interstitial H in amorphous InGaZnO4 of low density (5.53 g/cm³), 168-atom sample no. 1 by DD-PBE0 + transition-state theory with r²SCAN prefactors (remark: a learned potential made the glass; the activation energy is too high, to judge by measurements) => log10 D (cm²/s) at 100 °C, q = +1 -16.6, log10 D (cm²/s) at 200 °C, q = +1 -13.3, log10 D (cm²/s) at 300 °C, q = +1 -11.2, log10 D (cm²/s) at 400 °C, q = +1 -9.7